amorphous indium gallium zinc oxide with an atomic ratio of In:Ga:Zn = 1:1:2, O atom (bonded to 1 Ga and 2 Zn; 2.88 Å from the defect) at an O vacancy holding two H (charge +2; as one H on metal and a hydroxyl; the missing O was bonded to 2 In and 2 Zn; nearest metals Zn at 1.9 Å, In at 2.2 Å, In at 2.5 Å, Zn at 2.6 Å and Ga at 3.3 Å) / r2SCAN (remark: not checked against measurements; a learned potential made the glass; without the cell's charged background, about 0.2 eV higher per unit of positive charge; with the core hole its sign may differ) / initial-state O 1s core-level shift (CLS) from the mean O binding energy in the defect-free film -0.24 eV / initial-state O 1s core-level shift (CLS) from the same atom's binding energy in the pristine structure 0.06 eV
4H-SiC (0001) surface with the remaining sites H-covered, reaction H(g) + Cl* → HCl(g) (abstraction by a radical) at a surface Si atom, neighbouring Si atom carrying H, lateral cell area 0.98 nm² / ωB97M-V//r2SCAN+rVV10 (remark: not checked against measurements) / binding energy before reaction (negative if bound) 0.03 eV / reaction energy from separated reactants to separated products 0.48 eV / ΔE_rxn from the separated reactants to the adsorbed products, prior to desorption 0.34 eV / desorption energy of the gaseous product 0.14 eV
cubic Ir [Fm-3m], freestanding (111) thin film (t = 3.11 nm), slab of 14 atomic layers, ordered F adlayer (7.8 atoms/nm²) on the top surface, 300 K, transport along [1-21] / PBEsol on rescaled r2SCAN geometries (remark: not checked against measurements) / conductance per unit width in the ballistic limit (Fermi energy shifted by -0.2 eV) 60.6 G₀/nm / conductance per unit width in the ballistic limit (Fermi energy shifted by -0.1 eV) 60.7 G₀/nm / conductance per unit width in the ballistic limit (Fermi energy shifted by +0.1 eV) 61.2 G₀/nm / conductance per unit width in the ballistic limit (Fermi energy shifted by +0.2 eV) 61.1 G₀/nm
vacuum-separated Hf0.5Zr0.5O2 (112) slab containing 8 cation planes and constructed from the tetragonal structure (space group P42/nmc), indexed with a = 3.6 Å, b = 3.6 Å, c = 5.2 Å, alternating Hf/Zr layers, coverage of 5 H2O per 37 Å² surface cell on each side / PBEsol on r2SCAN+rVV10 geometries (remark: not checked against measurements; it may have no barrier to the lower form; only metastable) / total energy referenced to the bulk monoclinic (P21/c) crystal and isolated H2O molecules at T = 0 K -143.5 meV per cation